Simulation summary

DFT (PBEsol) gives Hf3NbAlSi3 (Pm) an avg. NN distance at the Nb site (7 neighbors) of 2.717 angstrom.

DFT (PBE) predicts that ZrTi5N4O6 (Cm) has a smallest first-neighbour distance of zirconium of 2.010 angstrom and a longest Zr–neighbour distance in the first coordination sphere of 2.269 angstrom.